Computed values

We ran B2GP-PLYP-D3(BJ)//ωB97X-D3(BJ) on the gas-phase dissociative ionization e⁻ + TaCl(NMe2) → TaCl⁺ + NMe2 + 2 e⁻ (remark: not checked against measurements; a ground state's spin is unsure) and found that its 0 K thermochemical limit for the reaction is 11.82 eV. When the dipolar dissociation (DD) channel e⁻ + PO2F → O⁻ + [POF]⁺ + e⁻ (gas phase) is calculated with B2GP-PLYP-D3(BJ)//ωB97X-D3(BJ) (remark: not checked against measurements), the 0 K thermochemical limit for the reaction is 15.22 eV. When the ionizing electron–CH2FCF3 collision producing CF3 + CH2F⁺ + 2e in the gas phase (parent molecule: 1,1,1,2-tetrafluoroethane) is calculated with r2SCAN-D4//ωB97X-D3(BJ), the 0 K thermochemical limit for the reaction is 13.05 eV. When the ionizing electron–YCl2(NCO) collision producing YCl2 + NCO⁺ + 2e in the gas phase is calculated with CCSD(T)//ωB97X-D3(BJ) (remark: not checked against measurements), the 0 K thermochemical limit for the reaction is 17.04 eV. When the gas-phase dissociative ionization e⁻ + Si(OH)3(OMe) → Si(OH)2(OMe) + OH⁺ + 2 e⁻ is calculated with ωB97M-V//ωB97X-D3(BJ) (remark: not checked against measurements), the 0 K thermochemical limit for the reaction is 18.89 eV. When the gas-phase ion-pair formation e⁻ + Mo(NtBu)2(OH)2 → Mo(NtBu)2(OH)⁺ + OH⁻ + e⁻ is calculated with r2SCAN-D4//ωB97X-D3(BJ) (remark: not checked against measurements), the 0 K thermochemical limit for the reaction is 9.67 eV. When the gas-phase electron–OsOCl collision process yielding the OsCl⁺ fragment ion, a neutral O atom and 2 free electrons is calculated with ωB97M-V//ωB97X-D3(BJ) (remark: not checked against measurements), the 0 K thermochemical limit for the reaction is 14.46 eV. We ran B2GP-PLYP-D3(BJ)//ωB97X-D3(BJ) on FeCl(CO)3⁻ formation from gaseous FeCl(CO)4 by electron-induced dipolar dissociation with loss of CO⁺ (remark: not checked against measurements; the double hybrid and the other functionals disagree; spin-contaminated) and found that its 0 K thermochemical limit for the reaction is 13.30 eV. We ran r2SCAN-D4//ωB97X-D3(BJ) on the gas-phase dissociative electron attachment e⁻ + Ru(allyl)Br(CO)2 → Ru(allyl)(CO)2 + Br⁻ (remark: not checked against measurements) and found that its 0 K thermochemical limit for the reaction is -0.56 eV. We ran B2GP-PLYP-D3(BJ)//ωB97X-D3(BJ) on dissociative ionization of gaseous SOBr2 into SBr2 + O⁺ + 2 e⁻ by electron impact (remark: not checked against measurements) and found that its 0 K thermochemical limit for the reaction is 17.81 eV. When the gas-phase dissociative ionization e⁻ + V(OiPr)2 → V(OiPr)⁺ + OiPr + 2 e⁻ is calculated with B2GP-PLYP-D3(BJ)//ωB97X-D3(BJ) (remark: not checked against measurements), the 0 K thermochemical limit for the reaction is 11.24 eV. We ran PBE0-D3(BJ)//ωB97X-D3(BJ) on the gas-phase dissociative electron attachment e⁻ + SeH(SMe) → SeH + SMe⁻ (remark: not checked against measurements) and found that its 0 K thermochemical limit for the reaction is 0.67 eV. When the gas-phase dissociative electron attachment e⁻ + CH3CF=CH2 → CH2CFCH2⁻ + H (parent molecule: 2-fluoropropene) is calculated with PBE0-D3(BJ)//ωB97X-D3(BJ) (remark: not checked against measurements), the 0 K thermochemical limit for the reaction is 2.84 eV. When the gas-phase dissociative electron attachment e⁻ + GaCl2(OSiMe3) → GaCl2 + OSiMe3⁻ is calculated with r2SCAN-D4//ωB97X-D3(BJ) (remark: not checked against measurements), the 0 K thermochemical limit for the reaction is 1.44 eV. We ran r2SCAN-D4//ωB97X-D3(BJ) on the gas-phase dissociative ionization e⁻ + TiCl3(NHtBu) → TiCl3 + NHtBu⁺ (rearranged) + 2 e⁻ (remark: not checked against measurements) and found that its 0 K thermochemical limit for the reaction is 8.47 eV. We ran PBE0-D3(BJ)//ωB97X-D3(BJ) on the gas-phase ion-pair formation e⁻ + C3F6 → CF3CFCF⁺ (rearranged) + F⁻ + e⁻ (parent molecule: hexafluoropropene) (remark: not checked against measurements) and found that its 0 K thermochemical limit for the reaction is 9.41 eV.